Computed values

H2O2 adsorbate on hydroxylated hexagonal wurtzite ZnO(10-10) with surface densities of 3.0 nm⁻² terminal OH, 3.0 nm⁻² bridging OH and 3.0 nm⁻² H2O, coverage 0.75 per nm², intact / r²SCAN+rVV10 / E_def,surf 0.64 eV / E_def(adsorbate) 0.13 eV / E_int between the deformed adsorbate and surface -1.68 eV / nonlocal dispersion contribution to the adsorption energy -0.16 eV / change in zero-point energy upon adsorption 0.07 eV / highest harmonic wavenumber of the adsorbate 2924 cm⁻¹
BuPO3H2 adsorbed on amorphous SiO2 with 4.1 OH per nm², coverage 0.69 per nm², intact / r²SCAN+rVV10 (remark: one small patch, and a learned potential made the glass; the surface is metastable, as it has a lower form) / E_def,surf 0.23 eV / E_def(adsorbate) 0.14 eV / E_int between the deformed adsorbate and surface -1.96 eV / nonlocal dispersion contribution to the adsorption energy -0.50 eV
adsorbed BCl3 on Si(111):H with every surface Si site bearing one H, coverage 0.87 per nm², intact / r²SCAN+rVV10 / E_def,surf 0.00 eV / E_def(adsorbate) 0.00 eV / E_int between the deformed adsorbate and surface -0.24 eV / nonlocal dispersion contribution to the adsorption energy -0.20 eV / change in zero-point energy upon adsorption 0.01 eV / highest harmonic wavenumber of the adsorbate 944 cm⁻¹
HCl on an a-HfO2 surface with an OH density of 6.7 nm⁻², coverage 0.84 per nm², intact / r²SCAN+rVV10 (remark: one small patch, and a learned potential made the glass; at best metastable, as a reacted form is lower in r2SCAN+rVV10) / E_def,surf 0.14 eV / E_def(adsorbate) 0.22 eV / E_int between the deformed adsorbate and surface -0.94 eV / nonlocal dispersion contribution to the adsorption energy -0.11 eV / change in zero-point energy upon adsorption 0.04 eV / highest harmonic wavenumber of the adsorbate 1440 cm⁻¹
Hf(NMe2)4 adsorbed on bare β-Mo2N(001), coverage 0.69 per nm², intact / r²SCAN+rVV10 (remark: the surface is metastable, as it has a lower form) / E_def,surf 0.68 eV / E_def(adsorbate) 1.93 eV / E_int between the deformed adsorbate and surface -6.71 eV / nonlocal dispersion contribution to the adsorption energy -1.39 eV
pyrrole adsorbed on fluorinated α-Al2O3(0001), with 15.3 bridging F per nm², coverage 0.73 per nm², intact / r²SCAN+rVV10 / E_def,surf 0.01 eV / E_def(adsorbate) 0.00 eV / E_int between the deformed adsorbate and surface -0.36 eV / nonlocal dispersion contribution to the adsorption energy -0.24 eV
(benzene)(1,3-cyclohexadiene)ruthenium adsorbed on Si0.5Ge0.5(100)-(2×1), with one H on each dimer atom, coverage 0.82 per nm², intact / r²SCAN+rVV10 (remark: one random arrangement of the alloy; at best metastable, as a reacted form is lower in r2SCAN+rVV10) / E_def,surf 0.00 eV / E_def(adsorbate) 0.01 eV / E_int between the deformed adsorbate and surface -0.58 eV / nonlocal dispersion contribution to the adsorption energy -0.46 eV
phenol adsorbed on TiN(111), with a full layer of NH in the places of the next N, coverage 1.08 per nm², intact / r²SCAN+rVV10 (remark: an idealized termination) / E_def,surf 0.11 eV / E_def(adsorbate) 0.15 eV / E_int between the deformed adsorbate and surface -0.85 eV / nonlocal dispersion contribution to the adsorption energy -0.40 eV
Al(NMe2)3 adsorbed on bare Ir(111), coverage 0.98 per nm², intact / r²SCAN+rVV10 / E_def,surf 0.34 eV / E_def(adsorbate) 2.39 eV / E_int between the deformed adsorbate and surface -6.62 eV / nonlocal dispersion contribution to the adsorption energy -1.15 eV
acetic acid adsorbed on fluorinated rutile SnO2(110), with 4.7 terminal F and 4.7 bridging F per nm², coverage 0.78 per nm², intact / r²SCAN+rVV10 / E_def,surf 0.94 eV / E_def(adsorbate) 0.17 eV / E_int between the deformed adsorbate and surface -2.08 eV / nonlocal dispersion contribution to the adsorption energy -0.30 eV
adsorbed MoF6 on an isolated S-deficient MoS2 monolayer, one out of every 16 upper-face S atoms being absent, coverage 0.72 per nm², intact / r²SCAN+rVV10 (remark: the gap nearly closes, so it's sensitive to the cell and method) / E_def,surf 0.00 eV / E_def(adsorbate) 0.01 eV / E_int between the deformed adsorbate and surface -0.39 eV / nonlocal dispersion contribution to the adsorption energy -0.27 eV
acetylacetone (enol) adsorbed on fluorinated monoclinic ZrO2(-111), with 18.0 F per nm², coverage 0.75 per nm², intact / r²SCAN+rVV10 (remark: the surface is metastable, as it has a lower form; a bond of the surface opens) / E_def,surf 1.10 eV / E_def(adsorbate) 0.56 eV / E_int between the deformed adsorbate and surface -3.03 eV / nonlocal dispersion contribution to the adsorption energy -0.46 eV
atomic N adsorbed on θ-TaN(0001), with a full layer of NH in the places of the next N, coverage 1.12 per nm² / r²SCAN+rVV10 (remark: an idealized termination; a bond of the surface opens) / E_def,surf 4.34 eV / E_int between the deformed adsorbate and surface -7.76 eV / nonlocal dispersion contribution to the adsorption energy -0.12 eV / change in zero-point energy upon adsorption 0.13 eV / highest harmonic wavenumber of the adsorbate 1267 cm⁻¹
HfCp(NMe2)3 adsorbed on bare Ru(0001), coverage 0.99 per nm², intact / r²SCAN+rVV10 / E_def,surf 0.54 eV / E_def(adsorbate) 1.91 eV / E_int between the deformed adsorbate and surface -5.84 eV / nonlocal dispersion contribution to the adsorption energy -1.61 eV
MoF6 adsorbed on bare monoclinic WO3(001), coverage 0.92 per nm², intact / r²SCAN+rVV10 / E_def,surf 0.06 eV / E_def(adsorbate) 0.07 eV / E_int between the deformed adsorbate and surface -0.83 eV / nonlocal dispersion contribution to the adsorption energy -0.35 eV
RuCp2 adsorbed on 4H-SiC(0001), with one OH on each top Si atom, coverage 1.02 per nm², intact / r²SCAN+rVV10 (remark: an idealized termination) / E_def,surf 0.02 eV / E_def(adsorbate) 0.00 eV / E_int between the deformed adsorbate and surface -0.56 eV / nonlocal dispersion contribution to the adsorption energy -0.40 eV